Computed values

BaC$_2$MgO$_6$ in R-3; DFT (r2SCAN); bulk over shear modulus 2.19; longitudinal sound speed 5.67 km/s; transverse sound speed 3.02 km/s; mean sound speed 3.38 km/s; Debye temperature 437 K; minimum lattice thermal conductivity 1.2 W/(m K)
Cl$_2$Gd$_2$Ge in P-3m1; r2SCAN+rVV10; Neel temperature 16 K; mean field temperature 36 K; Curie Weiss temperature -73 K; magnon bandwidth 3.9 meV; fastest magnon speed 2.0 km/s
C$_2$PTi$_4$ in Cmcm; DFT (r2SCAN); interband ε2 (0.5 eV) 47; interband ε2 (0.75 eV) 48; interband ε2 (1 eV) 38; interband ε2 (1.25 eV) 26; interband ε2 (1.5 eV) 21; interband ε2 (2 eV) 14
Ba$_3$LaO$_{12}$Ti$_4$ in P4/mmm; r2SCAN+U; volume 12.6 Å³/atom
C8H8N4S in P-1; r2SCAN+rVV10; nearest neighbours (H–N) 1.02 Å; nearest neighbours (C–H) 1.08 Å; nearest neighbours (C–N) 1.32 Å; nearest neighbours (C–C) 1.39 Å; nearest neighbours (C–S) 1.67 Å
LiTiSi2O6 in C2/c; hybrid DFT (HSE06); theoretical band gap 2.91 eV
BFO in Cm; r2SCAN+rVV10 shifted to the HSE06 gap; onset of direct absorption at 1 per μm 9.00 eV; theoretical onset above band gap 0.00 eV; onset of direct absorption at 10 per μm 9.00 eV; direct absorption at 589 nm 0.00 per μm; efficiency of an ideal solar cell 0.5 μm thick by direct absorption 0.0 %
TlLaI in P-3m1; r2SCAN+rVV10; energy of formation -1.12 eV/atom